DFT results

VPd₃ (Pm3̄m) by r2SCAN -> density of electronic states at ε_F 0.94 per eV per atom
NbS (P-6m2) by r2SCAN -> density of electronic states at ε_F 0.63 per eV per atom
CuNiMnTe₃ (P2₁/m) by r²SCAN+rVV10 -> density of electronic states at ε_F 0.43 per eV per atom
SrPb₂Sb₂ (R3̄m) by r²SCAN+rVV10 -> density of electronic states at ε_F 0.008 per eV per atom
Y2PtSi3 (Fmmm) by r2SCAN -> density of electronic states at ε_F 0.42 per eV per atom
UCo₂Ge₂ (I4/mmm) by r2SCAN -> density of electronic states at ε_F 0.49 per eV per atom
ScPt₄ (Imma) by r2SCAN -> density of electronic states at ε_F 0.61 per eV per atom
RhVTe₄ (Cm) by r²SCAN+rVV10 -> density of electronic states at ε_F 0.49 per eV per atom
FeNi₆Pt₁₂ (R3̄) by r2SCAN -> density of electronic states at ε_F 0.91 per eV per atom
CaMg (Pm3̄m) by r2SCAN -> density of electronic states at ε_F 0.78 per eV per atom
La2Fe2Ga (Immm) by r2SCAN -> density of electronic states at ε_F 0.72 per eV per atom
CaNiIn₅ (P4/mmm) by r2SCAN -> density of electronic states at ε_F 0.36 per eV per atom